First-principles data

Y5LaPSb5 [Cm] / r²SCAN / mass per unit volume 5.728 g/cm3 / nearest-neighbor distance averaged over all atoms 3.006 angstrom / cell length a 7.577 angstrom / b-axis lattice constant 13.12 angstrom / cell parameter along the c axis 7.569 angstrom / conventional unit cell angle β 109.4 deg
CdMg3Se4 [P-43m] / HSE06 / mass per unit volume 3.854 g/cm3 / nearest-neighbor distance averaged over all atoms 2.589 angstrom / cell length a 6.000 angstrom / average distance d_avg from Cd to the 4 nearest atoms 2.655 angstrom / average distance d_avg from Mg to the 4 nearest atoms 2.579 angstrom
In4Al4PNAs6 [I-42m] / r²SCAN / mass per unit volume 4.710 g/cm3 / nearest-neighbor distance averaged over all atoms 2.390 angstrom / cell length a 5.722 angstrom / cell parameter along the c axis 22.87 angstrom / average distance d_avg from P to the 4 nearest atoms 2.575 angstrom / average distance d_avg from N to the 4 nearest atoms 2.227 angstrom
Pt4Ti2ZrSi4 [Imm2] / r²SCAN / mass per unit volume 10.45 g/cm3 / nearest-neighbor distance averaged over all atoms 2.464 angstrom / cell length a 3.965 angstrom / b-axis lattice constant 6.775 angstrom / cell parameter along the c axis 12.78 angstrom / average distance d_avg from Zr to the 6 nearest atoms 2.831 angstrom
Sn4K2SeS7 [P1] / HSE06 / mass per unit volume 3.291 g/cm3 / nearest-neighbor distance averaged over all atoms 2.519 angstrom / cell length a 6.331 angstrom / b-axis lattice constant 7.311 angstrom / cell parameter along the c axis 9.844 angstrom / average distance from Se to the nearest atom 2.543 angstrom
Bi2In2AuAg3Sn2 [P3m1] / r²SCAN / mass per unit volume 8.136 g/cm3 / nearest-neighbor distance averaged over all atoms 2.795 angstrom / cell length a 4.655 angstrom / cell parameter along the c axis 15.29 angstrom / average distance d_avg from Au to the 5 nearest atoms 2.752 angstrom / average distance d_avg from Ag to the 5 nearest atoms 2.809 angstrom
Ca6SrBaSe8 [Imm2] / HSE06 / mass per unit volume 4.022 g/cm3 / nearest-neighbor distance averaged over all atoms 2.972 angstrom / cell length a 6.113 angstrom / b-axis lattice constant 6.115 angstrom / cell parameter along the c axis 24.24 angstrom / average distance d_avg from Ba to the 6 nearest atoms 3.106 angstrom
Al4Cu4AuAg3Mn4 [P-43m] / PBEsol / mass per unit volume 8.120 g/cm3 / nearest-neighbor distance averaged over all atoms 2.634 angstrom / cell length a 6.086 angstrom / average distance d_avg from Au to the 8 nearest atoms 2.635 angstrom / average distance d_avg from Ag to the 8 nearest atoms 2.635 angstrom